Calculated properties

As2 Mn1 O6(10-12) surface [P-31m] by DFT-r2SCAN → surface energy per unit area 0.9 J/m^2
Al4 Fe1 Mn1 [P4/mmm], j: 0.3, double counting: fixed, bands: r2scan, kelvin: 600 by r2SCAN+DMFT at 600 K with J = 0.3 eV and a fixed double counting → change in resistivity ρ on lowering the assumed scattering rate from Γ to Γ/10 65 %
B1 Se3 Y4 [Cmmm] by isotropic Eliashberg theory in r2SCAN → superconducting critical temperature T_c (isotropic Migdal–Eliashberg, r2SCAN, with any spin–orbit coupling correction) 0.0 K
alpha-Nb2C [Pnma] by linear response in r2SCAN → electron-phonon coupling parameter λ_el-ph 0.17
La2 Mo1 N3 [Immm] by DFT-r2SCAN → shear modulus G 80 GPa, tensile modulus 205 GPa
P1 Pd5 Zn1 [P4/mmm] by DFT-r2SCAN → √⟨v_F²⟩ 6.65 10⁵ m/s, a-axis plasma energy ħω_p 4.43 eV, plasma frequency for light polarized along b 4.43 eV, plasma energy along the c direction 5.21 eV
Rb4RuO5 [C2] by DFT-r2SCAN → mass density 4.26 g/cm³, E_hull (compound itself excluded from the hull) 21 meV per atom, E_coh 3.79 eV atom⁻¹
Zn3(AsO4)2 [P21/c], gap: HSE06, wavelength: 589, thickness: 500 by r2SCAN with independent particles and HSE06's gap → variation of the optical absorption onset with polarisation 0.22 eV, absorption coefficient at 589 nm 0.00 per μm, theoretical maximum solar cell efficiency for a film 500 nm thick 0.0 %, high-frequency dielectric constant ε_∞ in the independent-particle approximation 2.97, Abbe number V_d 45.5
Ca1 O5 V3 [Cmcm] by r2SCAN+rVV10 → mass density 4.87 g/cm³, E_hull (compound itself excluded from the hull) 6 meV per atom, E_coh 6.26 eV atom⁻¹
Fe3 Ir1 [Fm-3m] by DFT-r2SCAN → maximum local magnetic moment 3.08 Bohr magnetons, magnetisation μ_0M 2.20 T, unsigned degree of spin polarisation at E_F 15 %, energy by which FM order is favored over the best competing order 177 meV per magnetic atom
HfSiO4 [I41/amd] by BSE on r2SCAN → O K-edge linear dichroism 0.89 Mb, BSE depth of the lowest-energy O K-edge XAS peak below the CBM 0.2 eV
Cs1 Hg4 Sr1 [P6/mmm] by linear response in PBEsol → electron-phonon coupling parameter λ_el-ph 0.55